Calculated properties

rhombohedral ordered W0.125Mo0.875 (R-3m) by AM05 → density of states within about 0.4 eV of the Fermi energy 0.661 states/eV per atom
monoclinic ordered Y3Ag2Al0.5Ga0.5 (C2/m) by vdW-DF3-opt2 (remark: doubtful: it includes the strain energy of another functional's geometry) → enthalpy of formation -0.43 eV/atom
monoclinic H4CoO2Br2 (C2/m), substitutional selenium on the bromine site (Se_Br), on 1 of 6 sublattice sites by TM → total spin magnetic moment of the cell 8.001 μ_B, largest local spin magnetic moment μ_spin 2.558 μ_B
kotulskite (PdTe) (P6_3/mmc) by DFT (PBEsol) → density of states within about 0.4 eV of the Fermi energy 0.490 states/eV per atom
rhombohedral FeLa (R-3m), (11-20)-oriented surface, slab thickness = 3.9 Å by DFT (PBEsol) → density of states within about 0.2 eV of the Fermi energy 1.406 states/eV per atom, degree of spin polarisation around E_F -1.84 %, largest local spin magnetic moment μ_spin 0.987 μ_B
tetragonal ordered Cs0.5K0.5NaTe (P4mm), neutral cesium-site vacancy (V_Cs), simulation box of 24 atoms by DFT (LDA) (remark: doubtful) → total spin magnetic moment of the cell 0.005 μ_B, largest local spin magnetic moment μ_spin 0.000 μ_B
trigonal CaCsSbCl6 (P312), neutral chlorine-site vacancy (V_Cl), 27-atom simulation cell, with respect to the elemental phases by AM05 → defect formation energy 2.86 eV
monoclinic FeSnMgF6 (C2), neutral interstitial oxygen atom (O_i), 27-atom simulation cell, with respect to the elemental phases by hybrid DFT (HSE06) (remark: doubtful: it includes the strain energy of another functional's geometry) → defect formation energy -0.23 eV
NiAs-type AlP (P6_3/mmc) by MGGAC → density of states within about 0.4 eV of the Fermi energy 0.103 states/eV per atom
tetragonal SnGaAg2Se4 (I-4), neutral silver-site vacancy (V_Ag) (site 2 of 2), simulation box of 40 atoms by DFT (PBEsol) → density of states within about 0.4 eV of the Fermi energy 0.164 states/eV per atom
orthorhombic AsO2 (Pnma) by r²SCAN+D4 (remark: doubtful: it includes the strain energy of another functional's geometry) → enthalpy of formation -1.30 eV/atom; vs measured: As2O4 (phase not stated): formation enthalpy -734.3 kJ/mol, or -1.2684 eV/atom (298 K)
monoclinic Ge2Bi2Se5 (Cm) by TM → direction-averaged hole mass m_h (harmonic mean) 0.376 m₀
SbAs3Se6 (Pmc21) by rev-vdW-DF2 → electron effective mass 0.26 m₀
rhombohedral Mo3Ta4 (R-3m), (0001)-oriented surface, slab thickness = 19.6 Å by r²SCAN-L → density of states within about 0.2 eV of the Fermi energy 0.820 states/eV per atom
orthorhombic ordered In0.8Ga0.2N (Imm2), (100)-oriented surface, slab thickness = 6.9 Å by hybrid DFT (HSE06) → mean distance to the closest neighbouring atom 2.016 angstrom, film thickness (nucleus to nucleus) 5.414 angstrom, smallest interatomic separation 1.848 angstrom
hexagonal MnBa3N3 (P6_3/m), (0001)-oriented surface, slab thickness = 13.6 Å by DFT (r2SCAN) → mean distance to the closest neighbouring atom 2.162 angstrom, film thickness (nucleus to nucleus) 11.03 angstrom, smallest interatomic separation 1.666 angstrom
YAuCuSi2, (100) film, about 10 Å thick, with Ag for the outermost Au by HISS → electron work function 4.25 eV
tetragonal TaTi2Ge2 (P4/mbm), (100)-oriented surface, slab thickness = 13.5 Å by PET-OMAD-S (machine-learned potential) → E_surf 2.39 J/m^2
cubic Ni4PdTi (F-43m), neutral palladium antisite on the titanium site (Pd_Ti), simulation box of 24 atoms by r²SCAN+rVV10 → density of states within about 0.4 eV of the Fermi energy 1.076 states/eV per atom
Mn3Fe (P63/mmc), (10-11) surface, 11.5 Å film by DFT (r2SCAN) → calculated band gap E_g 0.00 eV
monoclinic Zn6S4SeTe (Cm), neutral sulfur-site vacancy (V_S) (site 3 of 4), simulation box of 36 atoms by B3LYP → calculated widest DOS gap near the Fermi level E_F 2.183 eV, calculated energy gap between occupied and unoccupied states 2.183 eV
monoclinic MoW8Nb2 (C2/m), (001)-oriented surface, slab thickness = 13.7 Å by r²SCAN+SOC → density of states within about 0.2 eV of the Fermi energy 0.656 states/eV per atom
tetragonal Al6RhBa (P4/mmm), neutral aluminum-site vacancy (V_Al) (next to 3 Al and 2 Rh), 32-atom simulation cell, with respect to the elemental phases by DFT (r2SCAN) (remark: doubtful) → defect formation energy 2.48 eV
SrAgZn2In (Imm2), (100) surface, 8.7 Å film by optPBE-vdW → density of states within about 0.2 eV of the Fermi energy 0.589 states/eV per atom
CuAl2-type In2Ag, substitutional nickel on the indium site (Ni_In), on 1 of 16 sublattice sites by DFT (LDA) (remark: doubtful: it includes the strain energy of another functional's geometry) → substitution energy 0.87 eV
ScHfP2 (R-3m), (10-10) surface, 4.2 Å film by MS0 → density of states within about 0.2 eV of the Fermi energy 0.464 states/eV per atom
tetragonal Ag2AuGeSe4 (I-4), substitutional antimony on the silver site (Sb_Ag) (site 2 of 2), on 1 of 8 sublattice sites by AM05 → density of states within about 0.4 eV of the Fermi energy 0.441 states/eV per atom
trigonal Ni3Sr2 (P-3m1), (11-20)-oriented surface, slab thickness = 8.1 Å by DFT (r2SCAN) → electron work function 2.80 eV
orthorhombic TaTlFr2O4 (Imm2), neutral thallium antisite on the tantalum site (Tl_Ta), 32-atom simulation cell, with respect to the elemental phases by DFT (r2SCAN) → defect formation energy 11.98 eV
tetragonal GaHgZnNaO4 (I-4) by hybrid DFT (HSE06) → enthalpy of formation -1.40 eV/atom
orthorhombic Co5Cr3 (Cmmm) by DFT (LDA) → calculated band gap E_g 0.00 eV
cubic PtSbSe (P2_13), (001)-oriented surface, slab thickness = 6.3 Å by DFT (PBEsol) → density of states within about 0.2 eV of the Fermi energy 0.720 states/eV per atom